formula, symmetry, method, result
monoclinic Zr(PO4)F, "C2/c, No. 15", r2SCAN, effective mass of holes at 17° to the a-axis 4.0 mₑ; hole effective mass along the b axis 5.3 mₑ; hole effective mass at 17° from the normal to the ab plane 14 mₑ
NbNiPd, Pmmn, r2SCAN, occupation n_4d per Nb atom 4.3; Nb 4d-band center vs. EF (occupied states) -2.68 eV; occupation n_3d per Ni atom 8.8; Ni 3d-band center vs. EF (occupied states) -2.03 eV; occupation n_4d per Pd atom 9.2; Pd 4d-band center vs. EF (occupied states) -3.54 eV
tetragonal AgPb2Cl6, "P42/mnm, No. 136", r²SCAN+rVV10, unscreened plasma frequency 1.49 eV; RMS Fermi velocity 1.93 ×10⁵ m/s; ρ0λ product 48.6 ×10⁻¹⁶ Ω m²; minimum plasma energy ħω_p 0.49 eV; maximum plasma frequency 1.80 eV; resistivity–mean free path product along the best axis 34.0 ×10⁻¹⁶ Ω m²
monoclinic Y3Au4Al2, "C2/m, No. 12", r2SCAN, unscreened Drude plasma frequency ħω_p 4.01 eV; unscreened plasma energy (minimum over polarisation directions) 3.11 eV; lowest volume plasmon energy Ep 12.94 eV; plasmonic quality factor −ε1/ε2 at 633 nm 0.47; solar absorptance of an opaque sample 39 %; luminous transmittance of a 10 nm thick film 35 %
orthorhombic In7Bi3, "Cmmm, No. 65", r²SCAN+rVV10, width of the hyperbolic frequency range 0.00 eV; absorptive part ε2 of the interband dielectric function averaged from 800 to 2500 nm 86
orthorhombic Cs2NaGeSb2, "Ibam, No. 72", HSE06, calculated energy gap 0.0 eV
Rb2SiTe3, C2/m, r²SCAN+rVV10 shifted to the HSE06 gap, index of refraction for b-polarized light (589 nm) 2.30; index of refraction at 589 nm along a principal axis tilted 20° from a 2.47; refractive index at 14° from [001] at a wavelength of 589 nm 2.51
tetragonal SrIrPdSi2, "I-4m2, No. 119", r2SCAN, size of the Pd NMR quadrupolar coupling CQ 47.4 MHz; highest ν_NQR(Pd) 14.2 MHz; EFG tensor eigenvalue Vzz for Si -2.04 ×10²¹ V/m²; asymmetry parameter of the electric field gradient at Si 0.62
rhombohedral LiZn4P3, "R-3m, No. 166", r²SCAN + SOC, valence-band spin splitting 0.00 meV; α (VB spin splitting) 0.00 eV Å; conduction-electron spin splitting 0.00 meV; conduction-band spin-splitting coefficient α 0.00 eV Å
monoclinic ordered In0.3Ga0.7, "C2/m, No. 12", r2SCAN, width of the hyperbolic frequency range 0.00 eV; absorptive part ε2 of the interband dielectric function averaged from 800 to 2500 nm 104
tetragonal Ag9ZnGa2, "P4/mmm, No. 123", r2SCAN, calculated energy gap 0.0 eV
monoclinic CaV4O6, "P21/m, No. 11", r²SCAN+U, maximum spin moment within an atomic sphere 1.77 μB; energy difference E_non-AM − EAM between the most stable non-altermagnetic and altermagnetic orders -139 meV per magnetic atom